{"formula": "wurtzite GaN", "sg": "P63mc", "case": "Fe on Ga's site, charge 0, spin 5/2, about C3v symmetry, nucleus: Ga with 4 N at 1.94 to 1.95 Å, 3.19 Å from the atom with the most spin, mean of 6 alike", "xc": "r²SCAN on HSE06 geometries", "remark": "the isotropic part lacks core polarization; in a test radical the isotropic part was over 25% off the all-electron value", "isotropic ⁶⁹Ga hyperfine coupling a [MHz]": 7.32, "axial ⁶⁹Ga hyperfine coupling b (A∥ = a + 2b) [MHz]": 1.00}